First-principles data

Mo3Si in No. 223, Cr3Si-type structure, in shear on (011) along [100], other stresses relaxed by RPBE (remark: the same calculation in r2SCAN missed its lab check; in r2SCAN an instability sets in before the peak) -> ideal shear strength (ISS) taken as the first peak in true stress 21.1 GPa
Nb in No. 229, in shear on (110) along [001], other stresses relaxed by r²SCAN (remark: this method missed its lab check; the structure may change to another form before the highest stress; in r2SCAN an instability sets in before the peak) -> ideal shear strength (ISS) taken as the first peak in true stress 16.2 GPa, theoretical shear strength normalised by the shear modulus 1.504
Al3Sc in No. 221, L12 structure, in shear on (001) along [110], other stresses relaxed by r²SCAN (remark: this method missed its lab check; in r2SCAN an instability sets in before the peak) -> ideal shear strength (ISS) taken as the first peak in true stress 12.9 GPa, theoretical shear strength normalised by the shear modulus 0.148
Ag in No. 225, in shear on (001) along [110], other stresses relaxed by RPBE (remark: the same calculation in r2SCAN missed its lab check; in r2SCAN an instability sets in before the peak) -> ideal shear strength (ISS) taken as the first peak in true stress 3.76 GPa
KTaO3 in No. 221, cubic perovskite structure, in shear on (110) along [1-10], other stresses relaxed by r²SCAN (remark: this method missed its lab check; in r2SCAN an instability sets in before the peak) -> ideal shear strength (ISS) taken as the first peak in true stress 32.4 GPa, theoretical shear strength normalised by the shear modulus 0.169
BeSe in No. 216, in shear on (111) along [11-2], other stresses relaxed by r²SCAN (remark: this method missed its lab check; another distortion may set in much earlier) -> ideal shear strength (ISS) taken as the first peak in true stress 9.63 GPa, theoretical shear strength normalised by the shear modulus 0.204
Rh in No. 225, in shear on (110) along [1-10], other stresses relaxed by RPBE (remark: the same calculation in r2SCAN missed its lab check; in r2SCAN an instability sets in before the peak) -> ideal shear strength (ISS) taken as the first peak in true stress 16.9 GPa
Ge in Fd-3m, ordered alloy with Ti on 1 of 16 Ge sites, neutral Ge15Ti cell of symmetry F-43m, in shear on (111) along [11-2], other stresses relaxed by HSE06 on r²SCAN geometries (remark: not checked against measurements; a rough estimate, from a coarse k-mesh; earlier instabilities weren't tested) -> theoretical shear strength estimated at the r2SCAN peak-stress strain 5.44 GPa
MoSi2 in No. 180, C40 structure, in shear on (0001) along [01-10], other stresses relaxed by r²SCAN (remark: this method missed its lab check; treated as a metal, though r2SCAN gives it a small gap) -> ideal shear strength (ISS) taken as the first peak in true stress 27.4 GPa, theoretical shear strength normalised by the shear modulus 0.175
AlN in No. 186, ordered alloy formed by replacing 1 out of every 2 Al atoms with B, wurtzite structure, neutral AlBN2 cell of symmetry Cm, B fills whole (0001) planes, in shear on (10-10) along [-12-10], other stresses relaxed by RPBE (remark: not checked against measurements; the cell distorts with no load, and only one orientation of that was followed; B has broken a bond, so the cell is no longer wurtzite; earlier instabilities weren't tested) -> ideal shear strength (ISS) taken as the first peak in true stress 6.73 GPa, engineering shear strain at peak shear stress 15 %, Δτ_ideal/τ_ideal(pure host) -62.6 %
BN in P63/mmc, layered hexagonal structure, in shear on (10-10) along [-12-10], other stresses relaxed by HSE06 on r²SCAN+rVV10 geometries (remark: the same calculation in r2SCAN+rVV10 missed its lab check; in r2SCAN+rVV10 an instability sets in before the peak) -> ideal shear strength (estimated at r2SCAN+rVV10's peak strain) 98.2 GPa
NbP in No. 109, NbAs-type structure, in shear on (001) along [110], other stresses relaxed by GGA-PBEsol (remark: the same calculation in r2SCAN missed its lab check) -> ideal shear strength (ISS) taken as the first peak in true stress 17.1 GPa
SiO2 in P41212, α-cristobalite structure, in shear on (010) along [100], other stresses relaxed by RPBE (remark: the same calculation in r2SCAN missed its lab check; in r2SCAN an instability sets in before the peak; the crystal gives way abruptly) -> ideal shear strength (ISS) taken as the first peak in true stress 16.1 GPa
CdTe in No. 216, in shear on (001) along [100], other stresses relaxed by GGA-PBEsol (remark: the same calculation in r2SCAN missed its lab check) -> ideal shear strength (ISS) taken as the first peak in true stress 4.82 GPa
BeTe in No. 216, in shear on (111) along [-1-12], other stresses relaxed by r²SCAN (remark: this method missed its lab check) -> ideal shear strength (ISS) taken as the first peak in true stress 10.8 GPa, theoretical shear strength normalised by the shear modulus 0.298
AlAs in F-43m, in shear on (001) along [110], other stresses relaxed by RPBE (remark: the same calculation in r2SCAN missed its lab check) -> ideal shear strength (ISS) taken as the first peak in true stress 10.9 GPa
NaCl in No. 225, in shear on (001) along [110], other stresses relaxed by HSE06 on r²SCAN geometries (remark: the same calculation in r2SCAN missed its lab check) -> theoretical shear strength estimated at the r2SCAN peak-stress strain 2.59 GPa
TiSi2 in No. 180, C40 structure, in shear on (0001) along [01-10], other stresses relaxed by r²SCAN (remark: this method missed its lab check) -> ideal shear strength (ISS) taken as the first peak in true stress 15.0 GPa, theoretical shear strength normalised by the shear modulus 0.148